DFT results

r²SCAN+rVV10 with HSE06 band edges predicts that a PbF$_{2}$(110) (Fm$\bar{3}$m)/RbHoS$_{2}$(10$\bar{1}$4) (R$\bar{3}$m) junction, lattice match 2 (remark: 4f levels left out) has a valence offset (film less substrate) of -2.34 eV and a conduction offset (film less substrate) of -0.0643 eV. r²SCAN with HSE06 band edges predicts that the interface between Be and Si(110) has an electron barrier of 0.255 eV and a hole barrier of 0.864 eV. When Be on Si is measured, the Schottky barrier for electrons is 0.75 eV (lightly doped n-type, diode saturation current) and the Schottky barrier for holes is 0.56 eV (p-type). DFT (r2SCAN) gives Al3Pt on amorphous Al2O3 (remark: a learned potential made the glass) a work function of the parted electrode of 4.16 eV and a unrelaxed work of separation of 1.89 J/m². r²SCAN+rVV10 with HSE06 band edges predicts that a film of Cr$_{3}$C$_{2}$(001) (Pnma) on B$_{6}$O(10$\bar{1}$1) (R$\bar{3}$m) (remark: this method failed a lab check: a barrier's change between two metals on one substrate) has an electron barrier of 1.07 eV and a hole barrier of 1.73 eV. r²SCAN+rVV10 gives BaTe(100) (Fm$\bar{3}$m) covered by BaS(100) (Fm$\bar{3}$m) a work of separation of 0.347 J/m², a shortest distance across of 3.38 Å and an interface dipole of -0.616 eV. r²SCAN+rVV10 gives the 1L-arsenene/NbSe$_{2}$ interface a unrelaxed work of separation of 0.306 J/m², a spacing of 3.22 Å, a work function of the contact of 5.80 eV and a change of vacuum level on adding the sheet of -0.582 eV. r²SCAN+rVV10 gives ZnSnAs$_{2}$(110) (I$\bar{4}$2d) covered by Ti(10$\bar{1}$1) (P6$_{3}$/mmc) (remark: this method failed a lab check: work of separation) a work of separation of 2.92 J/m². a dielectric-dependent hybrid with spin–orbit coupling predicts that β-Al0.25Ga1.75O3/β-Al1.25Ga0.75O3 on β-AlGaO3(−201) (remark: this method failed a lab check: barrier for holes) has a hole barrier from the first layer into the second of 0.284 eV.